First-principles data

compound	symmetry	case	theory	remark	result
AlSb	F-43m	recoiling Sb atom, bonded to 4 Al, 144-atom cell at 0 K, kicked along [0.32 -0.48 1], 26° from pointing at a bonded neighbour, on a line that passes 1.2 Å from the Al atom 2.4 Å ahead, one trajectory after a recoil of 14.3 eV	HSE06 on r²SCAN geometries	not checked against measurements	total formation energy of the relaxed residual defects 4.93 eV
AlAs	F-43m	recoiling Al atom, bonded to 4 As, 144-atom cell at 0 K, kicked along [0.34 0.92 -1], 49° from pointing at a bonded neighbour, on a line that passes 1.0 Å from the Al atom 3.9 Å ahead	r²SCAN molecular dynamics	not checked against measurements	E_stored (relaxed defects, E_PKA = 9.95 eV) 5.43 eV
cubic GaSb	F-43m	PKA on the Sb sublattice, 4-fold coordinated by Ga, 144 atoms in the cell, 0 K, knock-on direction ≈3° from [110] and 33° from an outward bond vector, Sb atom 4.3 Å ahead and 0.2 Å off that line	r²SCAN molecular dynamics	not checked against measurements	E_stored (relaxed defects, E_PKA = 15.7 eV) 3.77 eV; E_stored (relaxed defects, E_PKA = 17.2 eV) 3.77 eV
Si2N2O	-	PKA on the Si sublattice, sinoite-type, a > b > c, 3 N + 1 O coordinated site, 200 atoms, T = 0 K, PKA direction [0.15 0.22 -1], 48° off the closest bond, passing 0.8 Å from the N atom 3.1 Å ahead	r²SCAN molecular dynamics	not checked against measurements	E_stored (relaxed defects, E_PKA = 61.6 eV) 6.67 eV
cubic InP	F-43m	PKA on the In sublattice, E_PKA = 10.9 eV, single run, coordination 4 P, 144-atom box, 0 K, recoil angle ≈3° to [-1-1-1] and 68° to a PKA-to-neighbor bond vector, impact parameter b = 2.2 Å for P 4.4 Å ahead	HSE06 on r²SCAN geometries	not checked against measurements	total formation energy of the relaxed residual defects 5.64 eV